compound  space group  system  theory  remark  result
La$_{2}$Ag$_{2}$SiSn(11$\bar{2}$0) surface  P3m1, no. 156  9.3 Å film  SG4  doubtful  density of electronic states g(E) within roughly 0.2 eV on either side of the Fermi level 0.422 states/eV per atom
Y$_{3}$As$_{2}$Bi(10$\bar{1}$0) surface  P$\bar{3}$m1, no. 164  3.6 Å film  GGA-PBEsol  -  density of electronic states g(E) within roughly 0.2 eV on either side of the Fermi level 0.192 states/eV per atom
MoTiSe$_{4}$  Cm, no. 8  ultrathin sheet, 3 layers  LDA  -  density of electronic states g(E) within roughly 0.2 eV on either side of the Fermi level 0.581 states/eV per atom
TaHf$_{2}$VC$_{4}$  R$\bar{3}$m, no. 166  -  r2SCAN+SOC  -  density of electronic states g(E) within roughly 0.2 eV on either side of the Fermi level 0.311 states/eV per atom
Ru3Ir3Co  R3m  -  r²SCAN  -  density of electronic states g(E) within roughly 0.2 eV on either side of the Fermi level 0.948 states/eV per atom; electron spin polarization in an energy window around E$_{F}$ -12.75 %; largest atomic spin magnetic moment 1.954 μB
Zr2GaN  R3m  (11-20) surface, 9.7 Å film  TM  -  density of electronic states g(E) within roughly 0.2 eV on either side of the Fermi level 0.622 states/eV per atom
Ga$_{2}$PtLa  -  (001)-oriented film, about 9 Å thick (on the ordered crystal's own axes), with Sn for the outermost Ga  optB88-vdW  -  density of electronic states g(E) within roughly 0.2 eV on either side of the Fermi level 0.737 states/eV per atom
WV  Fd$\bar{3}$m, no. 227  -  AM05  -  density of electronic states g(E) within roughly 0.2 eV on either side of the Fermi level 0.911 states/eV per atom; average electron speed at the Fermi level 5.056 10⁵ m/s
InLaMgSr(110) surface  P4mm, no. 99  8.4 Å film  r2SCAN+SOC  -  density of electronic states g(E) within roughly 0.2 eV on either side of the Fermi level 0.809 states/eV per atom
Ga$_{2}$Ni$_{2}$Sr  -  (001)-oriented film, about 9 Å thick (on the ordered crystal's own axes), with Pt for the outermost Ni  SG4  -  density of electronic states g(E) within roughly 0.2 eV on either side of the Fermi level 0.557 states/eV per atom
W$_{4}$Ti$_{3}$  Fmm2, no. 42  -  HSE  -  density of electronic states g(E) within roughly 0.2 eV on either side of the Fermi level 0.812 states/eV per atom
Ba3Au2Ge4  -  (001) film, about 9 Å thick (on the ordered crystal's own axes), with Ca for the outermost Ba  HSE03  -  density of electronic states g(E) within roughly 0.2 eV on either side of the Fermi level 0.576 states/eV per atom